compound  space group  experiment  theory  result
Rb2ZnSiS4  I-4  -  r2SCAN+rVV10  crystallographic density Dx 3.22 g/cm^3; energy relative to the most stable decomposition products 49 meV per atom; atomization energy per atom 3.74 eV per atom
TiFe3N  P4/nmm  -  r²SCAN  crystallographic density Dx 6.90 g/cm^3; energy relative to the most stable decomposition products 59 meV per atom; atomization energy per atom 5.41 eV per atom; density of states at the Fermi energy 0.53 per eV per atom
AlBO3  C2/c  -  GGA-PBEsol  crystallographic density Dx 3.79 g/cm^3
Na3BiO4  Pmn21  -  r²SCAN  crystallographic density Dx 4.26 g/cm^3; energy relative to the most stable decomposition products 116 meV per atom; atomization energy per atom 3.52 eV per atom
BiAuOI2  Cmme  -  r2SCAN+rVV10  crystallographic density Dx 8.27 g/cm^3; energy relative to the most stable decomposition products 15 meV per atom; atomization energy per atom 3.08 eV per atom
rock-salt BaO  Fm-3m  density = 5.992 g/cm³ (rock salt, 298 K, X-ray density), cohesive energy = 5.12 eV per atom (atomization enthalpy at 298 K, from measured heats, thermochemical cycle)  r2SCAN+rVV10  crystallographic density Dx 6.06 g/cm^3; energy relative to the most stable decomposition products -513 meV per atom; atomization energy per atom 5.37 eV per atom
Mn2Fe3NiAs2  Amm2  -  r²SCAN  crystallographic density Dx 7.36 g/cm^3; energy relative to the most stable decomposition products 62 meV per atom; atomization energy per atom 4.06 eV per atom; density of states at the Fermi energy 0.57 per eV per atom
Mg2Si  I4/mcm  Mg2Si (antifluorite, Fm-3m): density = 1.99 g/cm³  GGA-PBE  crystallographic density Dx 2.16 g/cm^3; energy relative to the most stable decomposition products 140 meV per atom; atomization energy per atom 2.54 eV per atom; density of states at the Fermi energy 0.40 per eV per atom
BaZnBiAs  I4/mmm  -  r²SCAN  crystallographic density Dx 7.04 g/cm^3; energy relative to the most stable decomposition products 42 meV per atom; atomization energy per atom 2.95 eV per atom; density of states at the Fermi energy 0.12 per eV per atom
LaCoO3  Imma  LaCoO3 (R-3c): density = 7280 kg/m³, or 7.28 g/cm³ (298 K, from lattice constants)  r2SCAN+U  crystallographic density Dx 7.12 g/cm^3; energy relative to the most stable decomposition products -27 meV per atom
PtRh2O4  P2/c  -  r²SCAN  crystallographic density Dx 8.39 g/cm^3; energy relative to the most stable decomposition products 208 meV per atom; atomization energy per atom 4.60 eV per atom; density of states at the Fermi energy 0.46 per eV per atom
TlGdS2  R-3m  -  r²SCAN  crystallographic density Dx 6.59 g/cm^3; energy relative to the most stable decomposition products -55 meV per atom; atomization energy per atom 4.70 eV per atom